We ran AM05 on hexagonal La-Zr-Ni-Ga compound LaZrNi$_4$Ga$_2$ [P$\bar{6}$m2, #187] and found that its cell volume per atom is 15.8 Å3/atom. We ran MACE-MPA-0 (machine-learned potential) on Cs2RbMg3H9 [R-3m] and found that its cell volume per atom is 16.4 Å3/atom. We ran PET-OMAD-S+D3(BJ) (machine-learned potential) on Al6P5As [P3m1] (at 0.5 GPa) and found that its cell volume per atom is 20.2 Å3/atom. We ran r2SCAN+SOC on hexagonal platinum boride Pt$_2$B [P6$_3$/mmc, #194] (+2.25% isotropic strain within the (0001) plane) and found that its cell volume per atom is 13.1 Å3/atom. We ran PET-OMat-S (machine-learned potential) on cubic vanadium nickel selenide VNi$_3$Se$_4$ [P$\bar{4}$3m, #215] and found that its cell volume per atom is 20.3 Å3/atom. When RuPtP [F-43m] is calculated with optB88-vdW, the cell volume per atom is 15.0 Å3/atom. We ran DFT-LDA on tetragonal ordered AlP$_{0.75}$As$_{0.25}$ [I$\bar{4}$2m, #121] (-1.2% [001] uniaxial strain) and found that its cell volume per atom is 20.5 Å3/atom. When monoclinic calcium zinc oxide Ca$_2$ZnO$_3$ [P2$_1$/m, #11] is calculated with rigid-ion Morse (force field), the cell volume per atom is 12.1 Å3/atom. We ran mBEEF on double perovskite Rb$_2$LiYBr$_6$ and found that its cell volume per atom is 33.6 Å3/atom. When tetragonal Ba-Mg-Cu compound BaMg$_2$Cu$_2$ [I4/mmm, #139] (-1.5% [001] uniaxial strain) is calculated with DFT (PBEsol), the cell volume per atom is 22.7 Å3/atom. We ran SevenNet-0+D3(BJ) (machine-learned potential) on monoclinic LaPbS$_2$Cl [P2$_1$/m, #11] and found that its cell volume per atom is 32.9 Å3/atom. We ran PBEsol0+SOC on monoclinic Cd$_2$Hg$_3$STe$_4$ [Cm, #8] (-1.6% [010] uniaxial strain) and found that its cell volume per atom is 31.4 Å3/atom.